First-principles data

amorphous ternary oxide containing indium and gallium in a mole ratio of 1 to 5, In atom (bonded to 5 O at 2.07 to 2.16 Å), quenched structure 8, no defects; LAK on r2SCAN geometries (remark: such values missed their lab check, which had only other elements; a learned potential made the glass); indium-115 quadrupolar coupling C_Q 201 MHz
initially bare Rh(100), after adsorbing 7.0 I per nm², reaction I(g) → I(surface), 1.15 nm² cell; r2SCAN+rVV10 (remark: this method missed its lab check; its electronic state is in doubt; r2SCAN+rVV10's magnetism here may be an artefact); average ΔE of reaction over the coverage range from zero to the present coverage -3.44 eV
amorphous ternary oxide containing gallium and zinc in a mole ratio of 2 to 1, O atom (bonded to 2 Ga and 1 Zn; 3.57 Å from the defect) at interstitial H (charge +1; as a hydroxyl; nearest metals Ga at 2.3 Å, Zn at 2.6 Å, Zn at 2.6 Å, Ga at 3.0 Å and Zn at 3.3 Å); r²SCAN (remark: not checked against measurements; a learned potential made the glass; without the cell's charged background, about 0.2 eV higher per unit of positive charge; with the core hole its sign may differ); O 1s BE shift (initial state only) vs. mean O BE of the defect-free film -0.12 eV; defect-induced initial-state shift in the O 1s binding energy of the same atom 0.11 eV
a shorted capacitor of polar (Pca21) Hf0.5Zr0.5O2 (111) between Rh(111) electrodes, 6 cation planes thick, ordered alloy, fcc Rh strained to fit the film, abrupt single-domain model, polarization counted from cubic fluorite, with 1/2 O added for each outermost cation at its top interface, polarized toward the top interface, at the interface that the polarization points away from; r2SCAN+rVV10 (remark: not checked against measurements); interplanar distance from the film's interfacial cation layer to the nearest electrode plane 2.89 Å; corrugation of the electrode plane nearest the film 0.17 Å; Bader charge per unit area of the electrode half nearer the interface 1.13 e/nm²; average atoms-in-molecules (AIM) charge q(O) of the film's outermost oxygen -1.22 e; largest outward offset of the film's O from its terminal cation layer 1.01 Å
reaction Ru(dmpd)2* → Ru(dmpd)* + dmpd* on Ru(0001) precovered with 7.5 O per nm², 1.59 nm² cell, dmpd: 2,4-dimethylpentadienyl; optB88-vdW//rev-vdW-DF2 (remark: the same calculation in rev-vdW-DF2 missed its lab check on clean surfaces' barriers; the barrier may be far too high, as the path may not begin at the reactant's lowest pose; any barrier to entering the layer is left out; DFT didn't follow the whole path; the saddle is mainly another motion than the bond's breaking); TS energy vs. gas-phase reactant -0.33 eV
a-Al2O3/a-InGaZnO4 stack, Al atom (bonded to 3 O at 1.75 to 1.78 Å and 1 N at 1.84 Å; bonded to the added N; 1.7 Å into the amorphous Al2O3 from the interface) at an O vacancy with 2 N in place of 2 O beside it (charge +2; 0.6 Å into the amorphous Al2O3 from the interface) in a stack; PBEsol ΔSCF on HSE06 geometries (remark: atoms' shifts narrowly missed their lab check; one small model of the interface; includes a wider rearrangement of the stack; an unsure alignment; atoms move off their sites; the frozen core made Al's shifts 12% off in test molecules); Al 2p binding energy shift relative to the average inside the defect-free amorphous Al2O3 -0.08 eV; Al 2p ΔBE (initial-state part, ref. mean BE inside a-Al2O3 without the defect) 0.13 eV; final-state contribution to the Al 2p core-level shift relative to the mean line inside defect-free amorphous Al2O3 -0.21 eV
hydroxylated β-Ga2O3(010) (5.8 terminal OH/nm², 5.8 bridging OH/nm²), surface O atom (bonded to 2 Ga; accepting an H bond from N; 1.8 Å below the adsorbate-free surface's top heavy atom; one of 2 alike) beside reacted Hf(NMe2)4 (turned into C8H26HfN4 (with H2 from the slab, on O)), coverage = 0.73/nm2; r2SCAN+rVV10 (remark: other products may be lower); smallest bond length d(O–Ga) 1.79 Å; longest O–Ga bond 1.84 Å; acceptor···H separation in the H bond accepted from N–H 1.73 Å
reaction Al(dmap)I2* → AlI2* + dmap* on Al/Cu-terminated η2-CuAl(001) (axes b < c < a), dmap: 1-dimethylamino-2-propoxide; optB88-vdW//rev-vdW-DF2 (remark: this method puts whole depositions too far uphill); ΔE of reaction with adsorbates at infinite separation 0.39 eV
(111) surface of TiN with a full NH overlayer where the next nitrogen layer would lie, Hf atom (bonded to 4 Cl, and to 2 N of the surface) of intact adsorbed HfCl4, coverage = 1.08/nm2; r2SCAN+rVV10 (remark: an idealized termination); smallest bond length d(Hf–Cl) 2.46 Å; longest Hf–Cl bond 2.48 Å; distance from adsorbate Hf to the bonded surface N atom 2.28 Å; height above the topmost non-hydrogen atom of the adsorbate-free surface 1.9 Å
amorphous ternary oxide containing indium and zinc in a mole ratio of 1 to 3, O atom (of a hydroxyl; neighbours Zn at 1.99 Å (which has 4 O), Zn at 1.99 Å (4 O), Zn at 1.99 Å (4 O); H at 1.033 Å; 1.03 Å from the defect) at interstitial H (charge +1; as a hydroxyl; nearest metals Zn at 2.4 Å, Zn at 2.4 Å, Zn at 2.5 Å, Zn at 2.5 Å and In at 3.0 Å), 1 eV broadening, energies calibrated against the measured ZnO peak; r2SCAN with half a core hole (remark: such values missed their lab check; a learned potential made the glass; includes a lasting rearrangement of the glass); onset energy of the oxygen K-edge NEXAFS spectrum at the 0.25 Mb level 533.58 eV; O K-edge XAS centroid (528–548 eV) 540.43 eV; location of the 1st of 2 maxima in the O K-edge absorption cross-section 537.2 eV; O K-edge absorption peak energy (2nd of 2 peaks) 541.8 eV
cubic Al [Fm-3m], In solute atom at the (111) surface, vicinal (332) face without reconstruction, 13.1 Å terraces separated by close-packed B ledges (triangular microfacets), one In solute per 8.5 Å of ledge, replacing an outermost-layer Al atom at the foot of the ledge; PBEsol; height h above the ideal (unrelaxed) step edge -1.83 Å; lateral offset from the unrelaxed step edge toward the lower terrace 1.08 Å; d_min(In-Al) 2.81 Å
an extra Ge atom in silicon-rich hydrogenated amorphous silicon nitride (SiN:H) with 13% H, mean over cells' lowest sites; r2SCAN+rVV10 on r2SCAN geometries (remark: not checked against measurements; the glass is a bond-switching model; a charge between them is left out, as it didn't stay on the guest; inside a band); (+4/+2) CTL above the VBM -0.68 eV
α-Al2O3, point defect Ni(i), charge +2, spin 1, about S6 symmetry, nucleus: Al with 6 O at 1.83 to 2.03 Å, 3.69 Å from the atom with the most spin, mean of 6 alike; HSE06 (remark: the isotropic part lacks core polarization); isotropic hyperfine parameter a for ²⁷Al 1.67 MHz; axial part b of the aluminum-27 hyperfine interaction (A∥ = A_iso + 2b) 0.54 MHz
Rh in place of one Si atom 0.7 Å below the Si/Ti-terminated TiSi(210) surface, axes b < c < a; rev-vdW-DF2; height of Rh relative to the top atomic plane of the clean surface -0.77 Å; off-site relaxation distance of rhodium 0.12 Å; nearest Rh–Ti separation 2.43 Å; nearest Rh–Si separation 2.44 Å; partial charge on Rh from Bader analysis -1.52 e; maximum host-atom displacement 0.09 Å
elementary step SiH3Cl* → SiH3* + Cl* on CoSi(100) (Co/Si termination) precovered with 1.9 cyclopentadienyl (Cp) per nm², in-plane cell area 1.56 nm²; harmonic transition-state theory on RPBE//rev-vdW-DF2 (remark: the barrier may be too high, as the path starts above the reactants' lowest state); log10 of the reverse reaction rate per site in s⁻¹ at unit coverages and 300 °C 6.8; common logarithm of the reaction probability per surface collision from the gas phase at 300 °C, layer blocking not included -3.1
clean GaN(10-10), band of the umbrella of CH3 bonded to Si (3 modes per cell) at the reacting site after the step SiMe3(NMe2) → SiMe3* + NMe2*, in-plane cell area of 1.0 nm²; PBEsol (remark: not checked against measurements; the product may have lower forms; rough, from few k-points); IIR per cell (in-plane, x + y) 99 km/mol
orthorhombic Si2CN4 [Aea2], point defect Ce(C); r²SCAN (remark: this charge state isn't settled); closest cerium–nitrogen distance, charge state -4 2.04 Å; Ce displacement from the ideal lattice site, charge state -4 1.32 Å
hydroxylated α-cristobalite SiO2(101) (single silanols, 4.9 OH/nm²), C atom (bonded to 3 C and Y; one of 3 alike) of intact adsorbed Y(EtCp)3, coverage = 0.61/nm2; PBEsol ΔSCF on r2SCAN+rVV10 geometries (remark: its lab check passed, but had no case like this); C 1s binding energy (referenced to the vacuum level of the adsorbate-free surface, calibrated to one measured line) 289.15 eV
SiF2 adsorbed on Si-terminated ZrSi2(021) (axes c < a < b); RPBE//rev-vdW-DF2 (remark: the same calculation in rev-vdW-DF2 missed its lab check on binding energies); harmonic-oscillator adsorption free energy at 10 Pa, 200 °C -0.42 eV; harmonic-oscillator adsorption free energy at 10 Pa, 300 °C -0.17 eV; harmonic-oscillator adsorption free energy at 10 Pa, 400 °C 0.08 eV
amorphous ternary oxide containing gallium and zinc in a mole ratio of 1 to 5, Zn atom (bonded to 4 O; 3.88 Å from the defect) (the higher in coupling of 2 such) at an O vacancy (charge 0; the missing O was bonded to 4 Zn; nearest metals Zn at 1.5 Å, Zn at 1.5 Å, Zn at 1.9 Å, Zn at 2.4 Å and Zn at 3.4 Å); r²SCAN (remark: such values missed their lab check; a learned potential made the glass); C_Q(⁶⁷Zn) 16.8 MHz; asymmetry ηQ of the quadrupole coupling tensor 0.37
reaction HfCp2NCl* → HfCp2N* + Cl* on Hf/N-terminated HfN(100); harmonic transition-state theory on RPBE//rev-vdW-DF2 (remark: an adsorbate's ring lies on the surface, and has nearly left its metal); log10 of the reverse reaction rate per site in s⁻¹ at unit coverages and 300 °C 6.3
rhombohedral LiNbO3 [R3c], structure type LiNbO3, compressive load ∥ [0001], other σij = 0; r²SCAN (remark: past the first instability in r2SCAN); ε_trans along [2-1-10] at ε_axial = −16% 4.5 %
HfZrO4 [Pc], Y(Hf)-H(i) associate, polar orthorhombic phase, Hf and Zr in alternate (001) planes, charge -1, spin 1/2, about C1 symmetry, nucleus: Zr with 7 O at 2.03 to 2.30 Å, 3.55 Å from the atom with the most spin; r2SCAN on HSE06 geometries (remark: this charge is never the stable one); spin-up minus spin-down electron count in the atom's Voronoi cell 0.010 electrons
amorphous In-Ga-Zn oxide (In:Ga:Zn = 2:3:1), O atom (bonded to 2 In and 1 Ga at 1.85 to 2.14 Å), defect-free, quenched sample 7; LAK on r2SCAN geometries (remark: such values missed their lab check; a learned potential made the glass); nuclear quadrupole coupling constant C_Q of ¹⁷O 4.04 MHz
the reaction NH3* → NH2* + H* on Mo(321) precovered with 2.7 CH2CHCH2 per nm², 1.11 nm² cell; harmonic transition-state theory on optB88-vdW//rev-vdW-DF2 (remark: the same calculation in rev-vdW-DF2 missed its lab check on clean surfaces' barriers; any barrier to entering the layer is left out); common logarithm of the reaction probability per surface collision from the gas phase at 300 °C, layer blocking not included -1.0
Y-doped m-HfO2 (P21/c, 12.5% cation substitution, charge-compensating vacancies at 3.12% of O sites, dopants sequentially filling neighboring cation planes normal to the polar-phase b axis), variable-cell relaxation to zero stress, Hf28Y4O62 supercell; PBEsol; average clamped static dielectric constant 18.0; lowest principal static dielectric constant at constant strain 15.5; intermediate principal component of the static permittivity tensor (clamped) 18.9; highest principal static relative permittivity at constant strain 19.6
reaction Ni(CH2CHCH2)Cp(g) + 3 SiH4(g) → NiSi2(s) + CpH(g) + SiH3CH2CHCH2(g) + 4 H2(g); optB88-vdW//rev-vdW-DF2 (remark: this method missed its lab check, putting depositions too far uphill); ΔE_elec of reaction -1.94 eV; free energy of reaction, ΔGr, at 200 °C and a partial pressure of 1 bar for each gas -3.04 eV; free energy of reaction, ΔGr, at 300 °C and a partial pressure of 1 bar for each gas -3.27 eV; free energy of reaction, ΔGr, at 400 °C and a partial pressure of 1 bar for each gas -3.50 eV
reaction Ti(N(CH3)2)2Cl2* + Si* → Ti(N(CH3)2)2Cl* + SiCl* on Si-terminated C49-TiSi2(021) (axes a < c < b); optB88-vdW//rev-vdW-DF2 (remark: the same calculation in rev-vdW-DF2 missed its lab check); activation energy relative to the separately adsorbed reactants 0.58 eV
bilayer of PtSSe (Se-Pt-S from the bottom) on H-MoTe2 in AbA BaC stacking, stacking listed bottom to top, anions in uppercase, layers strained to a common in-plane lattice constant; optB86b-vdW (remark: not checked against measurements); VBM relative to the vacuum level above -5.973 eV; CBM energy referenced to the top-surface vacuum level -5.069 eV
2H-WSe2 [P63/mmc], Ta(W)-Vac(Se) associate, 2H polytype, at the measured lattice, charge -1, atom: W with 5 Se at 2.50 to 2.54 Å and 1 Ta at 3.09 Å, 2.5 Å from the defect; PBEsol ΔSCF on r2SCAN geometries (remark: such values missed their lab check, which had only other elements); ΔEB(W 4f) relative to the perfect crystal -0.50 eV
amorphous ternary oxide containing indium and zinc in a mole ratio of 5 to 1, O atom (bonded to 3 In and 1 Zn; 3.22 Å from the defect) at an O vacancy holding one H (charge -1; as H on metal; the missing O was bonded to 4 In; nearest metals In at 2.0 Å, In at 2.2 Å, In at 2.3 Å, In at 2.4 Å and Zn at 3.3 Å); r²SCAN (remark: not checked against measurements; a learned potential made the glass; it may ionize in a larger cell; metals trap two of the electrons, and in HSE06 such forms are almost never as stable as charge +1; without the cell's charged background, about 0.2 eV higher per unit of positive charge; with the core hole its sign may differ); O 1s BE shift (initial state only) vs. mean O BE of the defect-free film 0.20 eV; defect-induced initial-state shift in the O 1s binding energy of the same atom 0.04 eV
Al(CH2CHCH2)Cl adsorbed on Al-terminated Ni2Al3(10-11); rev-vdW-DF2; minimum Al-Al bond length between adsorbate and surface 2.69 Å; shortest C–Al bond length between adsorbate and surface 2.04 Å; shortest Cl–Al bond length between adsorbate and surface 2.36 Å; longest Al–C bond in the adsorbed species 2.55 Å; r_max(C–C), adsorbate-internal bonds 1.55 Å; d_Al–Cl of the adsorbed species 2.41 Å